DFT results

Crystal; Space group; System; Theory; Remark; Result
double perovskite MgPb2TeO6; Fm-3m, cubic; +1% biaxial strain in the (001) plane; DFT (PBE); -; lowest optical phonon at the zone centre (negative if imaginary) -118.0 cm⁻¹
GeZnSn2O6; R3, rhombohedral; -; SevenNet-0 (machine-learned potential); doubtful: it relaxed to a cell whose proportions differ from the given one's by over 8%; lowest optical phonon at the zone centre (negative if imaginary) 96.71 cm⁻¹
SiMoN2; P4/mmm, tetragonal; -; DFT (PBEsol); -; lowest optical phonon at the zone centre (negative if imaginary) -383.7 cm⁻¹
wurtzite ZnS; P63mc; -; Stillinger-Weber (force field); -; lowest optical phonon at the zone centre (negative if imaginary) 84.83 cm⁻¹
B2NP; P3m1; -1% biaxial strain in the (11-20) plane; DFT (LDA); -; lowest optical phonon at the zone centre (negative if imaginary) 272.9 cm⁻¹
SiWO4; Cmmm; -; SevenNet-0 (machine-learned potential); -; lowest optical phonon at the zone centre (negative if imaginary) 68.37 cm⁻¹
Ta6SnGe; Pm-3, cubic; -; DFT (PBEsol); -; lowest optical phonon at the zone centre (negative if imaginary) -46.67 cm⁻¹
Ge2Sb2Se2Te3; Cm; -; MACE-MPA-0 (machine-learned potential); -; lowest optical phonon at the zone centre (negative if imaginary) -99.11 cm⁻¹
MnCo7; P4/mmm, tetragonal; -; MEAM (force field); -; lowest optical phonon at the zone centre (negative if imaginary) 73.21 cm⁻¹
SiGe3; P-4m2, tetragonal; +3.6% biaxial strain in the (001) plane; GFN1-xTB (tight binding); -; lowest optical phonon at the zone centre (negative if imaginary) 74.14 cm⁻¹
ZrSnO4; Cmmm; -; DFT (PBEsol); -; "lowest optical phonon at the zone centre (negative if imaginary) 118.3 cm⁻¹; mean electronic relative permittivity 4.724"
TaNbN2; P-3m1, trigonal; -; PET-OMat-S (machine-learned potential); -; lowest optical phonon at the zone centre (negative if imaginary) 102.6 cm⁻¹
Na2NiF6; Fm-3m, cubic; -; DFT (PBE); -; "lowest optical phonon at the zone centre (negative if imaginary) -100.8 cm⁻¹; mean electronic relative permittivity 2.570; long-wavelength refractive index (mean over directions) 1.603; birefringence (extraordinary less ordinary index) 0.000"
HfTi2IrSi4; Pm; -; MACE-MPA-0 (machine-learned potential); -; lowest optical phonon at the zone centre (negative if imaginary) 44.69 cm⁻¹
LaBi2O4Cl; P4/mmm, tetragonal; +2.25% shear strain between [110] and [001]; PET-OMat-S (machine-learned potential); -; lowest optical phonon at the zone centre (negative if imaginary) 48.78 cm⁻¹
Na3LiI4; R-3m; -; DFT (PBE); -; lowest optical phonon at the zone centre (negative if imaginary) 31.32 cm⁻¹
AlBiO3; R-3, rhombohedral; +2.4% biaxial strain in the (0001) plane, other dimensions held; PBE+D3(BJ); -; lowest optical phonon at the zone centre (negative if imaginary) 103.6 cm⁻¹
GaAlBi2; P3m1, trigonal; -2.4% uniaxial strain along [0001]; DFT (PBEsol); -; lowest optical phonon at the zone centre (negative if imaginary) 21.38 cm⁻¹
AlBAs2; -; 2D form; PET-OMat-S (machine-learned potential); -; lowest optical phonon at the zone centre (negative if imaginary) -75.54 cm⁻¹
AgSbS2; Pmmm; -; DFT (PBEsol); -; lowest optical phonon at the zone centre (negative if imaginary) 38.33 cm⁻¹
Mg3SeTe2; Imm2; +2.25% biaxial strain in the (010) plane; DFT (LDA); -; lowest optical phonon at the zone centre (negative if imaginary) 51.88 cm⁻¹
Si2CGe; P-4m2, tetragonal; -; DFT (PBE); -; lowest optical phonon at the zone centre (negative if imaginary) 144.8 cm⁻¹
HgZnSeTe; Pmm2, orthorhombic; -; DFT (PBEsol); -; lowest optical phonon at the zone centre (negative if imaginary) 28.05 cm⁻¹
half-Heusler titanium cobalt antimonide; F-43m, cubic; +1.2% uniaxial strain along [110]; DFT (PBEsol); -; "lowest optical phonon at the zone centre (negative if imaginary) 233.5 cm⁻¹; mean electronic relative permittivity 19.92; long-wavelength refractive index (mean over directions) 4.463"
CuAu-I ordered InGaAs2; -; -; DFT (PBEsol); -; lowest optical phonon at the zone centre (negative if imaginary) 57.11 cm⁻¹
fluorite-type lutetium dihydride; Fm-3m, cubic; +1.5% biaxial strain in the (110) plane; PET-OMAD-S (machine-learned potential); -; lowest optical phonon at the zone centre (negative if imaginary) 1018 cm⁻¹
MgHgZnTe3; P3m1, trigonal; -; DFT (PBE); -; lowest optical phonon at the zone centre (negative if imaginary) 22.48 cm⁻¹
dolomite-type BaB2TiO6; -; +3% uniaxial strain along [0001]; DFT (PBEsol); -; "lowest optical phonon at the zone centre (negative if imaginary) 87.77 cm⁻¹; mean electronic relative permittivity 4.119; long-wavelength refractive index (mean over directions) 2.030; birefringence (extraordinary less ordinary index) -0.244"
VAl; P-6m2; +1.5% biaxial strain in the (0001) plane; DFT (PBEsol); -; lowest optical phonon at the zone centre (negative if imaginary) 203.7 cm⁻¹
CdHgTe2; P3m1, trigonal; -; DFT (PBEsol); -; lowest optical phonon at the zone centre (negative if imaginary) 22.49 cm⁻¹
cadmium telluride; -; -3% uniaxial strain along [111]; Stillinger-Weber (force field); -; lowest optical phonon at the zone centre (negative if imaginary) 170.9 cm⁻¹
rutile tin dioxide; P42/mnm, tetragonal; +2.4% biaxial strain in the (110) plane, other dimensions held; DFT (PBE); -; lowest optical phonon at the zone centre (negative if imaginary) 122.6 cm⁻¹